Compound & System & Method & Remark & Transition level above valence band of 4H-SiC (+1/0) [eV] & Transition level above valence band of 4H-SiC (0/-1) [eV] & Transition level above valence band of 4H-SiC (0/-2) [eV] \\
\hline
C on Si's site near the interface of nitrided SiO2 on the polar faces of 4H-SiC & 0.9 Å into the amorphous SiO2 from interface 2, the C face, (000-1), of 4H-SiC against nitrided SiO2, at a site bonded to 1 C + 3 O & r2SCAN meta-GGA & one site in one model; one charge is only metastable; includes a wider rearrangement of the stack; its depth differs with its charge; the same calculation in HSE06 missed its lab check & -0.90 & 3.95 & 2.99 \\